Calculated properties

gaseous TaF5, name: tantalum pentafluoride
functional: r2SCAN-D4//ωB97X-D3(BJ)
remark: not checked against measurements
vertical ionization potential: 13.97 eV
adiabatic IP: 13.32 eV
electron affinity at the fixed neutral geometry: 0.33 eV
EA_adiab: 1.03 eV
VDE (anion): 2.39 eV

gaseous Si(NEt2)(OMe)2, name: (diethylamido)dimethoxosilicon
functional: PBE0-D3(BJ)//ωB97X-D3(BJ)
remark: not checked against measurements
vertical ionization potential: 7.03 eV
adiabatic IP: 5.58 eV
electron affinity at the fixed neutral geometry: 0.28 eV
EA_adiab: 1.20 eV
VDE (anion): 1.99 eV

gaseous MeCpH, name: 1-methylcyclopentadiene
functional: ωB97M-V//ωB97X-D3(BJ)
vertical ionization potential: 8.07 eV
adiabatic IP: 7.84 eV

gaseous SnMe3(CH2tBu), name: trimethyl(neopentyl)tin
functional: ωB97M-V//ωB97X-D3(BJ)
remark: not checked against measurements
vertical ionization potential: 9.05 eV
adiabatic IP: 8.11 eV

gaseous GeCl3(dmp), name: trichloro(3-dimethylaminopropyl)germane
functional: ωB97M-V//ωB97X-D3(BJ)
remark: not checked against measurements
vertical ionization potential: 8.95 eV
adiabatic IP: 7.85 eV
EA_adiab: 1.27 eV
VDE (anion): 2.93 eV

gaseous PtCl, name: platinum monochloride
functional: ωB97M-V//ωB97X-D3(BJ)
remark: not checked against measurements
vertical ionization potential: 9.67 eV

gaseous SiH2(SiMe3), name: dihydrido(trimethylsilyl)silicon
functional: CCSD(T)//ωB97X-D3(BJ)
remark: not checked against measurements
vertical ionization potential: 7.72 eV
electron affinity at the fixed neutral geometry: 0.98 eV
EA_adiab: 1.61 eV
VDE (anion): 2.24 eV

gaseous CrOCl4, name: tetrachlorooxochromium
functional: ωB97M-V//ωB97X-D3(BJ)
remark: not checked against measurements; the double hybrid and the other functionals disagree; spin-contaminated
vertical ionization potential: 10.89 eV
adiabatic ionisation potential (AIP) for forming the rearranged cation: 9.41 eV

gaseous Ti(OMe)2, name: dimethoxotitanium
functional: r2SCAN-D4//ωB97X-D3(BJ)
remark: not checked against measurements
vertical ionization potential: 6.54 eV
adiabatic IP: 6.33 eV
electron affinity at the fixed neutral geometry: 0.28 eV
EA_adiab: 0.34 eV
VDE (anion): 0.34 eV

gaseous VF, name: vanadium monofluoride
functional: CCSD(T)//ωB97X-D3(BJ)
remark: not checked against measurements
vertical ionization potential: 7.42 eV
adiabatic IP: 7.37 eV
electron affinity at the fixed neutral geometry: 1.01 eV
EA_adiab: 1.04 eV
VDE (anion): 1.07 eV

gaseous GeOF, name: fluorooxogermanium
functional: B2GP-PLYP-D3(BJ)//ωB97X-D3(BJ)
remark: not checked against measurements
vertical ionization potential: 11.17 eV
adiabatic IP: 9.97 eV
electron affinity at the fixed neutral geometry: 3.35 eV
EA_adiab: 3.56 eV
VDE (anion): 3.76 eV

gaseous MgCp2, name: bis(cyclopentadienyl)magnesium
functional: PBE0-D3(BJ)//ωB97X-D3(BJ)
remark: not checked against measurements
vertical ionization potential: 7.92 eV
adiabatic IP: 7.80 eV